alpha-quartz silica in P3₂21, Ge-S pair (Ge_Si–S_O), charge -1, spin 1/2, about C1 symmetry, nucleus: O with 2 Si at 1.60 to 1.62 Å, 4.24 Å from the atom with the most spin; HSE06 (remark: a lower, rearranged state exists); p contribution to the site's PAW-sphere spin magnetisation 0.004 electrons
bare monoclinic HfO2(001), Cl atom (bonded to Si; Cl-Si 2.16 Å) of intact adsorbed Si2Cl6, coverage 0.95 per nm²; r²SCAN on r²SCAN+rVV10 geometries (remark: the surface is metastable, as it has a lower form; at best metastable, as a reacted form is lower); ground-state partial charge on Cl from Bader analysis -0.75 e; Cl Bader charge (core-hole state, incl. hole charge) 0.00 e; gain in QTAIM electron population of the adsorbate due to the core hole (exaggerates the charge transfer) 0.19